## Rh₂NiAl₄ (space group No. 166), (112̄0) facet, 10.3 Å thick film
r²SCAN results
mean nearest-neighbour distance: 2.481 Å
film thickness (nucleus to nucleus): 8.331 Å
closest atom–atom distance: 2.418 Å

## SrZnRhSn₂ (space group No. 129), (100) facet, 4.6 Å thick film
r²SCAN results
mean nearest-neighbour distance: 2.748 Å
film thickness (nucleus to nucleus): 3.413 Å
closest atom–atom distance: 2.630 Å

## La₂Zn₃Al₆ (space group No. 189), (101̄0) facet, 13.4 Å thick film
r²SCAN results
mean nearest-neighbour distance: 2.674 Å
film thickness (nucleus to nucleus): 11.89 Å
closest atom–atom distance: 2.522 Å

## RuBiSb (space group No. 14), (100) facet, 11.4 Å thick film
r²SCAN results
mean nearest-neighbour distance: 2.612 Å
film thickness (nucleus to nucleus): 9.657 Å
closest atom–atom distance: 2.532 Å

## Sr₄Mg₃Al (space group No. 123), (110) facet, 14.3 Å thick film
r²SCAN results
mean nearest-neighbour distance: 3.464 Å
film thickness (nucleus to nucleus): 11.78 Å
closest atom–atom distance: 3.365 Å

## CrCo₂Ge Heusler alloy, (110) facet, 4.0 Å thick film
GGA-PBEsol results
mean nearest-neighbour distance: 2.350 Å
film thickness (nucleus to nucleus): 2.244 Å
closest atom–atom distance: 2.318 Å

## Cs₂VF₄ (space group No. 139), (001) facet, 21.9 Å thick film
HSE results
remark: not the ground state
mean nearest-neighbour distance: 2.371 Å
film thickness (nucleus to nucleus): 19.26 Å
closest atom–atom distance: 2.069 Å

## Cr₂ZrS₄, (001) slab, thickness t ≈ 11 Å (ordered-cell indices), Te substitution at the outermost S sites
GGA-PBEsol results
mean nearest-neighbour distance: 2.377 Å
vertical height h between the lowest and highest atoms: 9.266 Å
separation between a replacement atom and the closest atom in the rest of the thin film: 2.710 Å

## Ti₂WNi (space group No. 65)
r²SCAN results
mean nearest-neighbour distance: 2.664 Å
mean separation ⟨d⟩ between nickel and its 8 closest neighbors: 2.658 Å

## W₂MoN₃ (space group No. 187), (112̄0) facet, 4.3 Å thick film
GGA-PBEsol results
mean nearest-neighbour distance: 2.075 Å
film thickness (nucleus to nucleus): 2.685 Å
closest atom–atom distance: 2.037 Å

## RbNa2SbO4 (space group I-42m), (100) surface, 14.9 Å film
HSE results
mean nearest-neighbour distance: 2.099 Å
film thickness (nucleus to nucleus): 13.84 Å
closest atom–atom distance: 1.859 Å

## CuIn5 (space group I4/mcm), (100) surface, 10.4 Å film
r²SCAN results
mean nearest-neighbour distance: 2.829 Å
film thickness (nucleus to nucleus): 9.332 Å
closest atom–atom distance: 2.755 Å

## VCr2Mn (space group F-43m), (110) surface, 6.0 Å film
r²SCAN results
remark: doubtful: the run may have ended in a false, metastable or unconverged electronic or spin state
mean nearest-neighbour distance: 2.508 Å
film thickness (nucleus to nucleus): 4.728 Å
closest atom–atom distance: 2.431 Å

## Pt5Al (space group Cmmm), (010) surface, 5.8 Å film
r²SCAN results
mean nearest-neighbour distance: 2.670 Å
film thickness (nucleus to nucleus): 3.660 Å
closest atom–atom distance: 2.668 Å

## monoclinic HfO₂, (100) facet, 5.0 Å thick film
HSE results
mean nearest-neighbour distance: 1.988 Å
film thickness (nucleus to nucleus): 4.180 Å
closest atom–atom distance: 1.928 Å

## Ag₈Cu (space group No. 148), (0001) facet, 20.8 Å thick film
r²SCAN results
mean nearest-neighbour distance: 2.822 Å
film thickness (nucleus to nucleus): 18.56 Å
closest atom–atom distance: 2.809 Å